Computed values

Si [P2_1/m], He_i[0], 36-atom cell | GW (G0W0@PBE) | calculated largest eigenvalue gap in the neighborhood of the Fermi level 1.239 eV | calculated energy separation between the highest filled and lowest empty states 1.239 eV; vs experiment: undoped Si (Fd-3m): band gap 1.1 eV (bulk)
(010)-oriented Pb2HgS2I2 surface [C2/m], 4.4 Å film | PET-MAD-S 1.6+D3(BJ) (machine-learned potential) | surface formation energy 0.26 J m⁻²
ZrS, thin (100)-oriented layer, about 9 Å thick | PBEsol | average DOS within approximately ±0.2 eV of the Fermi level 0.655 states/eV per atom
CaLa9Y2 [P4/mmm] | r²SCAN | average DOS within approximately ±0.4 eV of the Fermi level 1.471 states/eV per atom